Simulation summary

Task: estimate the HSE06 result for Ca on Al's site next to Zn on Al's site in alpha-Al2O3 (R-3c) (charge -1, spin 1/2, about C1 symmetry, nucleus: O with 4 Al at 1.85 to 1.98 Å, 2.58 Å from the atom with the most spin).
Answer: p-orbital spin population in the atom's PAW sphere 0.023 electrons